Computed values

hybrid DFT (HSE06) run on SrLa2SnO6 in R3, No. 146, R3-ordered, unlike-pair fraction 40% (remark: doubtful: a label or description may not fit the structure that was computed) finished: ρ_calc = 6.186 g/cm³, average nearest-neighbour interatomic distance = 2.180 Å, unit-cell edge length a = 6.020 Å, c lattice constant = 29.77 Å